Computed values

Within r2SCAN+U, PbCo(TeO3)2 (P21) is found to have a theoretical density of 6.47 g cm⁻³.

Within r2SCAN, Ba2RuH6 (Fm-3m) is found to have a theoretical density of 4.89 g cm⁻³, an energy above the convex hull of competing phases of -191 meV per atom and a cohesive energy Ec of 3.38 eV atom⁻¹.

CsZnAlP2 (I-4m2) was studied in r2SCAN, where its theoretical density equals 3.92 g cm⁻³, its energy above the convex hull of competing phases equals -41 meV per atom and its cohesive energy Ec equals 3.16 eV atom⁻¹.

Within r2SCAN, TiMn4BeGa2 (R-3m) is found to have a theoretical density of 6.42 g cm⁻³, a cohesive energy Ec of 3.60 eV atom⁻¹ and a density of states at the Fermi energy of 0.40 per eV per atom.

Within rev-vdW-DF2, alpha-Bi2Se3 is found to have a theoretical density of 7.49 g cm⁻³ and an energy above the convex hull of competing phases of -69 meV per atom. Experiment gives it a density of 7.5 g/cm³ (hexagonal, 298 K).

Mg5Ga2 (Ibam) was studied in r2SCAN, where its theoretical density equals 3.07 g cm⁻³, its energy above the convex hull of competing phases equals -10 meV per atom, its cohesive energy Ec equals 2.18 eV atom⁻¹ and its density of states at the Fermi energy equals 0.346 per eV per atom.

Within r2SCAN+rVV10, LiAgAl2S4 (Pc) is found to have a theoretical density of 3.03 g cm⁻³, an energy above the convex hull of competing phases of 1 meV per atom and a cohesive energy Ec of 4.26 eV atom⁻¹.

CeRhTl5 (P4/mmm) was studied in r2SCAN, where its theoretical density equals 11.76 g cm⁻³, its energy above the convex hull of competing phases equals 11 meV per atom, its cohesive energy Ec equals 3.09 eV atom⁻¹ and its density of states at the Fermi energy equals 0.51 per eV per atom.